First-principles data

free-standing 2H-MoS2 monolayer containing Ta_Mo beside V_S by hybrid DFT (HSE06) (remark: such sites, shapes and spins missed their lab check) => shortest Ta–S interatomic distance at charge +1 2.37 angstrom, Bader partial charge on the Ta atom, cell charge +1 1.78 e, net magnetic moment from spin at q = 0 1 Bohr magnetons, shortest Ta–S interatomic distance at charge 0 2.40 angstrom, Bader partial charge on the Ta atom, cell charge 0 1.77 e, net magnetic moment from spin at q = -1 0.0 Bohr magnetons